Computed values

crystal & space group & case & method & surface energy [J/m2] \\
\hline
TiTaGaC(10$\bar{1}$0) surface & No. 186 & outermost layer Ga (out of TiTaGa), subsurface TiTa (out of TiTaGa) and 2 C & DFT (r2SCAN) & 2.14 \\
Ni$_{2}$Pt(001) surface & No. 12 & outermost layer half a plane of Ni, subsurface Pt & DFT (r2SCAN) & 2.22 \\
BaRh$_{2}$(P$_{2}$O$_{7}$)$_{2}$(010) surface & No. 2 & outermost layer half a plane of Ba, subsurface O & DFT (r2SCAN) & 0.83 \\
Zr$_{3}$Zn(110) surface & No. 223 & outermost layer half a plane of Zn, subsurface Zr & DFT (r2SCAN) & 1.90 \\